Simulation summary

* HfTi<sub>2</sub>Rh [P4/mmm]: r2SCAN meta-GGA unscreened plasma energy of free electrons 3.83 eV, least unscreened plasma energy over polarisations 3.41 eV, lowest plasmon 9.73 eV, plasmonic quality −ε1/ε2 at 633 nm 0.20, sunlight absorbed by an opaque piece 39 %, daylight through a 10 nm film 22 %
* Li<sub>4</sub>ZnTeO<sub>6</sub> [C2]: r2SCAN meta-GGA field gradient Vzz (Zn) 2.30 ×10²¹ V/m², field gradient's asymmetry (Zn) 0.42, quadrupole coupling size (Zn) 6.78 MHz, highest NQR line (Zn) 1.97 MHz, field gradient Vzz (Te) -2.02 ×10²¹ V/m², field gradient's asymmetry (Te) 0.01
* spinel CdIn<sub>2</sub>Se<sub>4</sub>: r²SCAN+rVV10 distance to the next valence band 0.00 eV
* Cs<sub>2</sub>TlIn<sub>3</sub>F<sub>12</sub> [R-3m]: r2SCAN meta-GGA hole mass (in the ab plane) 8.8 m_e
* Ti<sub>4</sub>SnTe<sub>8</sub> [F-43m]: r²SCAN+rVV10 field gradient Vzz (Ti) 1.94 ×10²¹ V/m², field gradient's asymmetry (Ti) 0.84, quadrupole coupling size (Ti) 11.6 MHz, highest NQR line (Ti) 2.29 MHz, field gradient Vzz (Sn) -0.67 ×10²¹ V/m², field gradient's asymmetry (Sn) 0.00
* Ac<sub>2</sub>CoRhO<sub>6</sub> [P2<sub>1</sub>/c]: r²SCAN+U energy of formation -2.52 eV/atom
* Pd<sub>2</sub>AuIn<sub>2</sub> [Cmc2<sub>1</sub>]: r2SCAN meta-GGA elastic constant (C11) 182 GPa, elastic constant (C12) 93.3 GPa, elastic constant (C13) 122 GPa, elastic constant (C22) 154 GPa, elastic constant (C23) 87.2 GPa, elastic constant (C33) 150 GPa
* BaLaPd<sub>2</sub>Sn<sub>4</sub> [Amm2]: r2SCAN meta-GGA volume 26.7 Å³/atom
* Na4Al3Si3O12Br [P-43n]: HSE06 hybrid DFT calculated least direct gap 6.08 eV, calculated band gap with spin-orbit coupling 5.94 eV, calculated least direct gap with spin-orbit coupling 5.94 eV
* Hf<sub>4</sub>Co [I4/m]: r2SCAN meta-GGA sizes of spin moments (with spin-orbit coupling, Co) 1.49 μB, net spin moment (with spin-orbit coupling) 1.49 μB per formula unit
* Ba<sub>6</sub>Au<sub>3</sub>F [Cmc2<sub>1</sub>]: r2SCAN meta-GGA field gradient Vzz (F) 0.45 ×10²¹ V/m², field gradient's asymmetry (F) 0.47
* Ba<sub>8</sub>In<sub>2</sub>P [C2/m]: r2SCAN meta-GGA electrons per atom (filled shells, P 3p) 5.0, band centre from the Fermi level (filled shells, P 3p) -2.21 eV